{"compound": "amorphous In-Ga oxide (In:Ga = 3:1)", "system": "O atom (bonded to 2 In and 1 Ga at 1.93 to 2.14 Å), defect-free, quenched sample 4", "method": "HSE06 on r2SCAN geometries", "remark": "such values missed their lab check; a learned potential made the glass", "nuclear quadrupole coupling constant C_Q of ¹⁷O [MHz]": 6.07}
{"compound": "gas-phase reaction Al(CH3CH(CH2)CH3)2(CH3O) → Al(CH3CH(CH2)CH3)(CH3O)(CH3) + CH3CHCH2", "method": "RPBE//PBE0-D3(BJ)", "remark": "the same calculation in ωB97M-V missed its lab check on main-group barriers", "activation enthalpy of an individual reaction step at 298 K [kJ/mol]": 139.3}
{"compound": "Al(110) + 1.1 Br/nm² (adsorbed on the bare surface)", "system": "lateral cell area of 0.90 nm²", "method": "r2SCAN+rVV10", "remark": "from a provisional projection", "Br-Al ICOHP (avg.), added Br attached to 1 Al [eV]": -6.02, "⟨ICOBI⟩(Br–Al), added Br, CN_Al = 1": 0.83}
{"compound": "TiC", "space_group": "Fm-3m", "system": "manganese diffusion via vacancies, substitutional on the C site, paired with V_C", "method": "PBEsol on r2SCAN geometries", "remark": "not checked against measurements; a lower path may be missing; activation energies built on it missed their lab check", "Em (3D) [eV]": 1.32, "maximum saddle-point energy of the dopant-moving jumps, with the lowest dopant–vacancy pair as zero [eV]": 0.49}